We ran HSE06 on Cs2CaTa6Cl18 in R-3 and found that its ε_inf is 3.88, its optical index n is 1.97, its optical birefringence is 0.004, its sub-gap reflectivity R is 0.107 and its αe is 79.4 Å³ per formula unit.